Calculated properties

Calculations on tetragonal NiAlCu₂ intermetallic (space group I4̄m2) with MACE-MPA-0 (machine-learned potential) yield a second-order elastic constant C44 of 106.9 GPa, a Poisson's ratio (Hill) of 0.323, a longitudinal sound speed in the polycrystalline material of 5.504 km/s, a polycrystalline shear wave velocity of 2.812 km/s and an elastic Debye temperature θD of 409.9 K.

With SevenNet-l3i5 (machine-learned potential), we obtain for Ni2CuIn4 (space group I4/mmm) a second-order elastic constant C44 of 20.64 GPa, a Poisson's ratio (Hill) of 0.400, a longitudinal sound speed in the polycrystalline material of 3.669 km/s, a polycrystalline shear wave velocity of 1.497 km/s and an elastic Debye temperature θD of 192.4 K.

Calculations on tetragonal LaLiOSe (space group P4/nmm) with SevenNet-l3i5 (machine-learned potential) yield a second-order elastic constant C44 of 25.19 GPa, a Poisson's ratio (Hill) of 0.275, a longitudinal sound speed in the polycrystalline material of 4.280 km/s, a polycrystalline shear wave velocity of 2.385 km/s and an elastic Debye temperature θD of 295.1 K.

With PET-OMAD-S (machine-learned potential), we obtain for tetragonal MgAg₂GeS₄ (space group P4̄2m) a second-order elastic constant C44 of 26.98 GPa, a Poisson's ratio (Hill) of 0.362, a longitudinal sound speed in the polycrystalline material of 4.567 km/s, a polycrystalline shear wave velocity of 2.124 km/s and an elastic Debye temperature θD of 255.0 K.

Calculations on trigonal BeZn₃SSe₃ (space group P3m1) with PET-MAD-S 1.6 (machine-learned potential) yield a second-order elastic constant C44 of 29.05 GPa, a Poisson's ratio (Hill) of 0.282, a longitudinal sound speed in the polycrystalline material of 4.849 km/s, a polycrystalline shear wave velocity of 2.671 km/s and an elastic Debye temperature θD of 323.3 K.

Calculations on rhombohedral YNiGa₂ intermetallic (space group R3̄m) with PET-OMat-S (machine-learned potential) yield a second-order elastic constant C44 of 53.19 GPa, a Poisson's ratio (Hill) of 0.287, a longitudinal sound speed in the polycrystalline material of 4.758 km/s, a polycrystalline shear wave velocity of 2.601 km/s and an elastic Debye temperature θD of 327.7 K.

With PET-OMAD-S (machine-learned potential), we obtain for tetragonal TaMo₂Ga intermetallic (space group P4/mmm) a second-order elastic constant C44 of 68.71 GPa, a Poisson's ratio (Hill) of 0.343, a longitudinal sound speed in the polycrystalline material of 5.048 km/s, a polycrystalline shear wave velocity of 2.469 km/s and an elastic Debye temperature θD of 330.6 K.

With MACE-MPA-0 (machine-learned potential), we obtain for tetragonal TaCu₂Al intermetallic (space group P4mm) a second-order elastic constant C44 of 109.3 GPa, a Poisson's ratio (Hill) of 0.319, a longitudinal sound speed in the polycrystalline material of 4.856 km/s, a polycrystalline shear wave velocity of 2.506 km/s and an elastic Debye temperature θD of 346.1 K.

Calculations on Ti4TaCu3 (space group P4/mmm) with MACE-MPA-0 (machine-learned potential) yield a second-order elastic constant C44 of 54.95 GPa, a Poisson's ratio (Hill) of 0.398, a longitudinal sound speed in the polycrystalline material of 4.576 km/s, a polycrystalline shear wave velocity of 1.886 km/s and an elastic Debye temperature θD of 255.9 K.

Calculations on trigonal Sr₂CaTe₃ (strontium calcium telluride) (space group P3̄m1) with PET-OMAD-S (machine-learned potential) yield a second-order elastic constant C44 of 30.16 GPa, a Poisson's ratio (Hill) of 0.246, a longitudinal sound speed in the polycrystalline material of 3.703 km/s, a polycrystalline shear wave velocity of 2.150 km/s and an elastic Debye temperature θD of 218.6 K.

With PET-OMAD-S (machine-learned potential), we obtain for tetragonal Mg₂HfZn₃ intermetallic (space group P4/mmm) a second-order elastic constant C44 of 65.35 GPa, a Poisson's ratio (Hill) of 0.262, a longitudinal sound speed in the polycrystalline material of 4.223 km/s, a polycrystalline shear wave velocity of 2.398 km/s and an elastic Debye temperature θD of 308.4 K.

With PBEsol, we obtain for Cu8SF6 (space group R-3) a second-order elastic constant C44 of 8.86 GPa, a Poisson's ratio (Hill) of 0.459, a longitudinal sound speed in the polycrystalline material of 3.530 km/s, a polycrystalline shear wave velocity of 0.969 km/s and an elastic Debye temperature θD of 144.1 K.

Calculations on Cs2AlCl5 (space group P4/mmm) with PET-MAD-S 1.6 (machine-learned potential) yield a second-order elastic constant C44 of 10.04 GPa, a Poisson's ratio (Hill) of 0.232, a longitudinal sound speed in the polycrystalline material of 2.894 km/s, a polycrystalline shear wave velocity of 1.709 km/s and an elastic Debye temperature θD of 174.5 K.

With PET-OMat-S (machine-learned potential), we obtain for hexagonal ordered Hf₀.₅Ti₀.₅Al₃ (space group P6̄m2) a second-order elastic constant C44 of 59.27 GPa, a Poisson's ratio (Hill) of 0.261, a longitudinal sound speed in the polycrystalline material of 6.003 km/s, a polycrystalline shear wave velocity of 3.413 km/s and an elastic Debye temperature θD of 442.9 K.

With MACE-MPA-0 (machine-learned potential), we obtain for LaGa4 (space group I4/mmm) a second-order elastic constant C44 of 36.13 GPa, a Poisson's ratio (Hill) of 0.329, a longitudinal sound speed in the polycrystalline material of 3.705 km/s, a polycrystalline shear wave velocity of 1.869 km/s and an elastic Debye temperature θD of 226.8 K.

Calculations on Sc2AuIn (space group P4/mmm) with PET-OMat-S (machine-learned potential) yield a second-order elastic constant C44 of 50.93 GPa, a Poisson's ratio (Hill) of 0.306, a longitudinal sound speed in the polycrystalline material of 4.012 km/s, a polycrystalline shear wave velocity of 2.123 km/s and an elastic Debye temperature θD of 254.8 K.

With HSEsol, we obtain for cubic ZnZrRuRh intermetallic (space group F4̄3m) a second-order elastic constant C44 of 91.52 GPa, a Poisson's ratio (Hill) of 0.319, a longitudinal sound speed in the polycrystalline material of 5.609 km/s, a polycrystalline shear wave velocity of 2.894 km/s and an elastic Debye temperature θD of 391.9 K.

Calculations on rhombohedral Ga₂Al₅As₂Sb₅ (space group R3m) with PET-OMat-S (machine-learned potential) yield a second-order elastic constant C44 of 26.78 GPa, a Poisson's ratio (Hill) of 0.253, a Vickers hardness (empirical model) of 4.591 GPa, a longitudinal sound speed in the polycrystalline material of 4.600 km/s, a polycrystalline shear wave velocity of 2.646 km/s and an elastic Debye temperature θD of 287.4 K.

Calculations on Pt2Ag3 (space group R-3m) with PET-OMat-S (machine-learned potential) yield a second-order elastic constant C44 of 29.22 GPa, a Poisson's ratio (Hill) of 0.349, a longitudinal sound speed in the polycrystalline material of 3.799 km/s, a polycrystalline shear wave velocity of 1.831 km/s and an elastic Debye temperature θD of 240.2 K.

With PBEsol, we obtain for trigonal In₃Ga₂AlSb₆ (indium gallium aluminum antimonide) (space group P3m1) a second-order elastic constant C44 of 18.78 GPa, a Poisson's ratio (Hill) of 0.281, a Vickers hardness (empirical model) of 3.587 GPa, a longitudinal sound speed in the polycrystalline material of 3.794 km/s, a polycrystalline shear wave velocity of 2.093 km/s and an elastic Debye temperature θD of 219.4 K.

With PET-OMAD-S (machine-learned potential), we obtain for Ag2CuVTe4 (space group P-42m) a second-order elastic constant C44 of 9.88 GPa, a Poisson's ratio (Hill) of 0.284, a longitudinal sound speed in the polycrystalline material of 2.355 km/s, a polycrystalline shear wave velocity of 1.294 km/s and an elastic Debye temperature θD of 139.7 K.

With PBEsol, we obtain for cubic NbV₂Mo intermetallic (space group F4̄3m) a second-order elastic constant C44 of 22.85 GPa, an orientationally averaged unscreened plasma frequency of 7.635 eV, a directionally averaged resistivity–mean free path product of 4.529 10⁻¹⁶ Ω m², a Poisson's ratio (Hill) of 0.414, a longitudinal sound speed in the polycrystalline material of 5.617 km/s and a polycrystalline shear wave velocity of 2.152 km/s.

With PBEsol, we obtain for cubic TiNbMoRu intermetallic (space group F4̄3m) a second-order elastic constant C44 of 78.87 GPa, a Poisson's ratio (Hill) of 0.313, a longitudinal sound speed in the polycrystalline material of 6.250 km/s, a polycrystalline shear wave velocity of 3.263 km/s and an elastic Debye temperature θD of 438.4 K.

Calculations on trigonal GaAlNP (space group P3m1) with LDA yield a second-order elastic constant C44 of 50.54 GPa, a Poisson's ratio (Hill) of 0.295, a Vickers hardness (empirical model) of 7.977 GPa, a longitudinal sound speed in the polycrystalline material of 6.860 km/s, a polycrystalline shear wave velocity of 3.696 km/s and an elastic Debye temperature θD of 495.8 K.

Calculations on trigonal Nb₄W₃Mo₂ intermetallic (space group P3̄m1) with MACE-MPA-0 (machine-learned potential) yield a second-order elastic constant C44 of 125.9 GPa, a Poisson's ratio (Hill) of 0.351, a longitudinal sound speed in the polycrystalline material of 5.710 km/s, a polycrystalline shear wave velocity of 2.732 km/s and an elastic Debye temperature θD of 356.6 K.

With PET-OMat-S (machine-learned potential), we obtain for rhombohedral Hf₂ZnN (hafnium zinc nitride) (space group R3̄m) a second-order elastic constant C44 of 80.32 GPa, a Poisson's ratio (Hill) of 0.250, a longitudinal sound speed in the polycrystalline material of 4.571 km/s, a polycrystalline shear wave velocity of 2.638 km/s and an elastic Debye temperature θD of 348.8 K.

Calculations on tetragonal TiSnS₄ (titanium tin sulfide) (space group I4̄) with PET-OMat-S (machine-learned potential) yield a second-order elastic constant C44 of 9.74 GPa, a Poisson's ratio (Hill) of 0.238, a longitudinal sound speed in the polycrystalline material of 2.595 km/s, a polycrystalline shear wave velocity of 1.522 km/s and an elastic Debye temperature θD of 163.9 K.

With PBEsol, we obtain for BaSrRhNiO6 (space group F-43m) a second-order elastic constant C44 of 85.58 GPa, a largest local magnetic moment (spin contribution) of 1.303 Bohr magnetons, a Poisson's ratio (Hill) of 0.303, a longitudinal sound speed in the polycrystalline material of 5.822 km/s, a polycrystalline shear wave velocity of 3.093 km/s and an elastic Debye temperature θD of 449.9 K.

With MACE-MPA-0 (machine-learned potential), we obtain for tetragonal Pt₆InGe (platinum indium germanide) (space group I4̄2m) a second-order elastic constant C44 of 7.42 GPa and a Poisson's ratio (Hill) of 0.447.

With SevenNet-0 (machine-learned potential), we obtain for tetragonal Sc₂RuNi intermetallic (space group P4/mmm) a second-order elastic constant C44 of 20.99 GPa, a Poisson's ratio (Hill) of 0.416, a longitudinal sound speed in the polycrystalline material of 4.876 km/s, a polycrystalline shear wave velocity of 1.846 km/s and an elastic Debye temperature θD of 245.7 K.

With PET-OMat-S (machine-learned potential), we obtain for hexagonal NbMoCN (space group P6̄m2) a second-order elastic constant C44 of 193.8 GPa, a Poisson's ratio (Hill) of 0.262, a longitudinal sound speed in the polycrystalline material of 8.088 km/s, a polycrystalline shear wave velocity of 4.593 km/s and an elastic Debye temperature θD of 685.4 K.

Calculations on rhombohedral MgHg₄SSe₄ (space group R3m) with PET-OMAD-S (machine-learned potential) yield a second-order elastic constant C44 of 11.30 GPa, a Poisson's ratio (Hill) of 0.380, a longitudinal sound speed in the polycrystalline material of 3.089 km/s, a polycrystalline shear wave velocity of 1.360 km/s and an elastic Debye temperature θD of 151.4 K.